compound  symmetry  case  measured  theory  remark  result
GeHgLi2O4  C2221  -  -  DFT-PBE  doubtful  hole eff. mass (directional harmonic avg.) 2.039 m_0
Sn3SiO8  R-3  +3% uniaxial strain along [11-20], other dimensions held  -  DFT-PBE  doubtful  hole eff. mass (directional harmonic avg.) 2.232 m_0
SrPbF4  R-3m  -2% biaxial strain in the (0001) plane  -  DFT-PBE  -  hole eff. mass (directional harmonic avg.) 4.870 m_0; energy relative to the unstrained structure 4.899 meV/atom; average in-plane stress (σxx + σyy)/2 (tensile > 0) -2.034 GPa
Ca2F6KRb  Fm-3m  -  -  WC  doubtful  hole eff. mass (directional harmonic avg.) 3.542 m_0
Ge2Sc2Te5  P-3m1  -  -  DFT (LDA)  -  hole eff. mass (directional harmonic avg.) 0.740 m_0; Voigt–Reuss–Hill shear modulus 24.96 GPa; Young's modulus (Voigt–Reuss–Hill average) 62.15 GPa; elastic constant C11 88.86 GPa; elastic constant C12 22.07 GPa
Na2Zn2O3  P43212  +2% biaxial strain in the (100) plane  -  GLLB-SC  -  hole eff. mass (directional harmonic avg.) 1.266 m_0
Mg2O8Pd3  P63mc  +1.12% shear strain between [1-100] and [0001]  -  r2SCAN+rVV10  doubtful: the k-points may have missed a band edge, or a crossing of bands  hole eff. mass (directional harmonic avg.) 4.055 m_0
Ge2SSe  -  freestanding sheet  -  revTPSS  -  hole eff. mass (directional harmonic avg.) 0.323 m_0
Ca2O6SnTi  P4mm  on the lattice of Pb2TiSnO6  -  DFT (r2SCAN)  doubtful  hole eff. mass (directional harmonic avg.) 1.623 m_0
tridymite-type aluminium orthophosphate  P63mc  +1.2% biaxial strain in the (0001) plane  -  DFT-PBE  doubtful  hole eff. mass (directional harmonic avg.) 1.820 m_0
CaO6SnSrTi  Pmmm  -  -  PW91  doubtful  hole eff. mass (directional harmonic avg.) 1.148 m_0
Pt2S7SeTi2  Cm  on the lattice of Sn2Pt2S7Se  -  DFT-PBE  doubtful  hole eff. mass (directional harmonic avg.) 1.313 m_0
lithium aluminum disulfide (LiAlS2)  R3m  on the lattice of LiAlSe2  -  DFT-PBEsol  doubtful  hole eff. mass (directional harmonic avg.) 1.017 m_0
Hf2S8SnTi  Cm  -3% biaxial strain in the (100) plane  -  PBE+D3(BJ)  -  hole eff. mass (directional harmonic avg.) 0.401 m_0; energy relative to the unstrained structure 20.94 meV/atom; average in-plane stress (σxx + σyy)/2 (tensile > 0) -5.432 GPa
α-FePO4  P3121  -  -  DFT (LDA)  not the ground state; doubtful  hole eff. mass (directional harmonic avg.) 3.649 m_0
Li2O6SnW  R3  -  -  DFT-PBEsol  -  hole eff. mass (directional harmonic avg.) 2.323 m_0
BiNaO6SnTi  R3  -3% uniaxial strain along [11-20], other dimensions held  -  DFT-PBEsol  doubtful  hole eff. mass (directional harmonic avg.) 1.525 m_0
Mg3Al2O6  R3m  -0.8% biaxial strain in the (0001) plane  -  PBE+D3  doubtful  hole eff. mass (directional harmonic avg.) 4.325 m_0
Al2BaHfO6  P4/mmm  at 5 GPa  -  revTPSS  doubtful  hole eff. mass (directional harmonic avg.) 1.792 m_0
GaInO6Y2  P-6m2  -0.5% biaxial strain in the (10-10) plane  -  DFT-PBEsol  -  hole eff. mass (directional harmonic avg.) 1.134 m_0; energy relative to the unstrained structure 0.548 meV/atom; average in-plane stress (σxx + σyy)/2 (tensile > 0) -1.153 GPa
zinc-blende GaN  F-43m  at 3 GPa  GaN (wurtzite, P63mc) at ambient pressure: hole mass 0.8 m_e (approximate)  DFT-PBE  -  hole eff. mass (directional harmonic avg.) 0.346 m_0
YAuTi2O6  Pmn21  -  -  DFT (r2SCAN)  -  hole eff. mass (directional harmonic avg.) 3.360 m_0
Ag2TaSbO6  R-3  +5.4% shear strain between [1-100] and [0001]  -  DFT-PBE  doubtful  hole eff. mass (directional harmonic avg.) 2.243 m_0
AlInN3Sc  P3m1  -  -  DFT-PBE  -  hole eff. mass (directional harmonic avg.) 0.693 m_0; Voigt–Reuss–Hill shear modulus 115.1 GPa; Young's modulus (Voigt–Reuss–Hill average) 289.0 GPa; elastic constant C11 376.1 GPa; elastic constant C12 128.1 GPa
CdMg5Te6  C2  -  -  DFT (LDA)  -  hole eff. mass (directional harmonic avg.) 0.472 m_0
BeCd3SeTe4Zn  C222  -  -  DFT (r2SCAN)  -  hole eff. mass (directional harmonic avg.) 0.260 m_0
Zn2InGaO5  P63/mmc  +3% biaxial strain in the (0001) plane  -  GLLB-SC  -  hole eff. mass (directional harmonic avg.) 2.643 m_0
SrAg4SnO4  C2  -  -  r2SCAN+rVV10  -  hole eff. mass (directional harmonic avg.) 1.530 m_0
M'-LuTaO4  P2/c  +0.5% uniaxial strain along [010]  -  DFT (r2SCAN)  -  hole eff. mass (directional harmonic avg.) 2.097 m_0; energy relative to the unstrained structure 0.039 meV/atom; σ (uniaxial, tension positive) 0.589 GPa
BaO6PbSn2  Amm2  -  -  PBEsol+U  -  hole eff. mass (directional harmonic avg.) 1.530 m_0
Ba3Zr2S7  I4/mmm  -0.8% biaxial strain in the (001) plane  -  r2SCAN+D3(BJ)-ATM  -  hole eff. mass (directional harmonic avg.) 0.822 m_0; energy relative to the unstrained structure 1.623 meV/atom; average in-plane stress (σxx + σyy)/2 (tensile > 0) -1.246 GPa
CdZnSSe  Pmm2  -  -  DFT-PBEsol  -  hole eff. mass (directional harmonic avg.) 0.235 m_0